{"formula": "ordered Mg0.5Zn0.5Se", "sg": "P-4m2", "case": "carbon substitutional on magnesium, alloy with an ordered atomic arrangement", "xc": "r2SCAN+rVV10", "minimum C–Se interatomic distance in charge state -1 [Å]": 1.75, "C dopant offset from the lattice site at q = -1 [Å]": 2.91}